Computed values

zircon (O4SiZr), N replacing O, spin state with total moment 0 μB for defect charge +1 and 1 μB for defect charge 0
functional: DD-r2SCAN
remark: one charge is never the lowest (negative U); the same atoms are lower as another defect
mass-weighted lattice relaxation ΔQ between the +1 and 0 charge states: 5.50 amu^½ Å
maximum displacement of any atom between the q = +1 and q = 0 geometries: 0.89 Å

the reaction Ta(CH3O)4* → Ta(CH3O)3* + CH3O* on Al-terminated Al3Ta(110) precovered with 10.8 O per nm², 1.4 nm² cell
functional: rev-vdW-DF2
remark: the layer has a lower arrangement that the search missed; the barrier may be too high, as the path starts above the reactants' lowest state; the saddle has no imaginary mode on a rigid slab; the surface itself rearranges; counts from the reactant's rearranged layer; the barrier may be too low, as DFT didn't follow the whole path
Ta-O bond length in the transition state (breaking bond): 2.81 Å
net Bader charge on the adsorbate in the activated complex: -1.44 e
zero-point vibrational energy correction to the forward reaction barrier: -0.03 eV

an extra Ta atom in hydrogenated amorphous silicon carbonitride (SiCN:H) with 39% H, mean over cells' lowest sites
functional: DD-PBE0 on r2SCAN geometries
remark: not checked against measurements; the glass is a bond-switching model; an electronic state is unsure
trap level Et − Ev (3+/2+): 1.11 eV

Ge/Si(001)-2×1 with its top layer made of Ge and nothing else adsorbed, reaction C3H7* → H* + C3H6(g) (β-hydride elimination; the group's β H atom goes to a surface Ge atom that is two bonds from its site) at the two atoms of one dimer (Ge-C3H7 and Ge-H), calculated in a cell of 2.36 square nanometers
functional: HSE06-D3(BJ)//r2SCAN+rVV10
remark: not checked against measurements; a spin crossing wasn't calculated; a state with two lone dangling bonds may have a lower, spin-polarized form
activation energy Ea: 1.76 eV
Ea,rev (from adsorbed products): 0.57 eV
largest energy rise from any state to any later state along the reaction coordinate, including product desorption: 2.02 eV